Calculated properties

Q: What does PBEsol on r2SCAN+rVV10 geometries give for a SrHfO3-based perovskite alloy with 1 In on the Hf sublattice and 1 F on the O sublattice per 8 formula units (lowest-energy configuration found, zero stress, space group P1, pseudocubic axes with a ≤ b ≤ c) (remark: not checked against measurements)?
A: The average strontium Born charge along a is 2.51 e, the average Z*bb(Sr) is 2.51 e, the mean Born effective charge Z*cc of Sr is 2.49 e, the average hafnium Born charge along a is 5.63 e, the average Z*bb(Hf) is 5.61 e and the mean Born effective charge Z*cc of Hf is 5.51 e.